DFT results

Crystal  Space group  Case  Method  Remark  Electron effective mass [m_e]  expt.
BiSbTe₃  -  2D sheet, +3% biaxial strain in its plane  WC  -  0.09  -
zinc-blende Si₀.₅Ge₀.₅  F4̄3m  -  optB88-vdW  -  0.26  -
SiGe5N8  Pm  +3% biaxial strain in the (001) plane, other dimensions held  PBEsol+D3(BJ)  -  0.25  -
beta-sodium hydrogen sulfate  -  +2.4% shear strain between [100] and [010]  SCAN  -  0.54  -
GeSe (germanium monoselenide)  -  2D sheet, +0.75% uniaxial strain along a shortest lattice vector  revTPSS  -  0.17  -
Al2BAs3  P3m1  -  r2SCAN  -  0.12  -
TiMoN2O2  C2/m  +0.5% biaxial strain in the (010) plane  PBE  -  0.94  -
AlLaFe₂O₆  R3  -  PBE  -  2.32  -
3R-gallium(II) selenide  -  -  MS2  doubtful  0.13  GaSe (phase not stated): electron mass 0.5 m_e (in the basal plane, indirect-gap conduction band minimum)
ordered Sn₀.₅Ge₀.₅C₃  P4̄2m  -  PBEsol  -  0.49  -
AlCl₃ (aluminium chloride)  -  2D sheet  PBEsol  doubtful  1.37  -
Al₄Ga₃As₇  R3m  -  r2SCAN  -  0.09  -
K₂H₂OS  Pm  -  PBE  -  0.46  -
SnSi₂O₆  C222  -  PBE  -  0.62  -
Si₂GeO₆  C2  +1.5% uniaxial strain along [100]  GLLB-SC  -  0.60  -
YInN₂  P3m1  -  r2SCAN  -  0.14  -